When triclinic BiGa₁₇O₄₂As₆ [P1] is calculated with r2SCANh, the calculated E_gap with SO coupling is 3.06 eV, the mass density is 5.40 g/cm^3 and the decomposition energy ΔEd (compound minus competing phases) is 41 meV per atom.